clean Si0.75Ge0.25(001)-2×1, strained to the lattice of Si (−1.0%), reaction Al (adatom) + Si (top layer) → Al (top layer) + Si (adatom) (an adatom's exchange into the top layer), 2.36 nm² cell / HSE06-D3(BJ)//r2SCAN+rVV10 (remark: not checked against measurements; one random arrangement of the alloy) / activation energy Ea: 1.25 eV / ΔE‡_rev: 1.02 eV
hydroxylated α-cristobalite SiO2(101) with 4.9 single silanols per nm², reaction O-H* + SiMe3(OMe) → O-SiMe3* + MeOH (first ligand exchange), periodic surface cell, 1.63 nm² / rev-vdW-DF2//r2SCAN+rVV10 (remark: r2SCAN+rVV10 missed its lab check on barriers) / energy barrier measured from the adsorbed state: 1.30 eV / transition-state energy relative to the separated reactants: 0.52 eV / Eb,rev referenced to the adsorbed products: 1.69 eV